compound & space group & case & theory & volume [Å³/atom] \\
\hline
CaClI & C2/m, monoclinic & -1.5% uniaxial strain along [001] & SevenNet-l3i5+D3(BJ) (machine-learned potential) & 33 \\